Crystal; Case; Functional; Remark; Energy difference between heaped or upright and flat-lying structures (former minus latter) [eV]
a 3-atom Zn cluster on monolayer MoSe2; unreacted with the surface; PBEsol; "the same calculation in r2SCAN+rVV10 missed its lab check; the heaped form may be barely stable, or a saddle"; 0.70